1. ThSe2 (thorium selenide) (space group P21/m, #11): r²SCAN, of the electrons alone, at long wavelengths refractive index 2.711, birefringence δ 0.141
2. LiNbAu2 intermetallic (space group Fm-3m, #225): a learned potential, on a structure that the potential relaxed and DFT didn't MLIP-relaxed volume (no DFT relaxation) 16.19 Å^3/atom, MLIP formation energy (MLIP-relaxed structure, no DFT relaxation) -0.124 eV per atom, ΔE_MLIP vs. competing phases (MLIP-relaxed, not DFT-relaxed) 190 meV/atom
3. MgIn2Te4 (magnesium indium telluride) (space group I-42m, #121): r²SCAN+rVV10, averaged at 300 K average hole effective mass 0.56 m0
4. MgTi4C2S (space group P63/mmc, #194): r2SCAN meta-GGA magnetization M 0.00 μ_B/atom